{"formula": "ordered Cd0.25Zn0.75Se", "sg": "No. 215", "xc": "DFT-r2SCAN", "remark": "signs depend on the cell's orientation", "e14 [C/m2]": 0.06}
{"formula": "ZnInPS", "sg": "R3m", "xc": "DFT-r2SCAN", "remark": "signs depend on the cell's orientation", "e15 [C/m2]": 0.01, "e22 [C/m2]": 0.05, "e31 [C/m2]": 0.07, "e33 [C/m2]": 0.11}